r2SCAN+rVV10 gives Pb4SSe2Te (space group Pm) an electron effective mass of 0.15 m_e.

DFT-PBEsol gives Na2Hf3Cl8 (space group #160) (under biaxial strain of +3% in the (11-20) plane) (remark: doubtful: the gap is so narrow that the bands may be inverted) an electron effective mass of 0.80 m_e.

PBE+D3(BJ) gives Sb2CO5 (space group #44) (at 4.5 GPa) an electron effective mass of 0.58 m_e.

DFT-PBEsol predicts that w-BN (space group P63mc) has an electron effective mass of 0.41 m_e.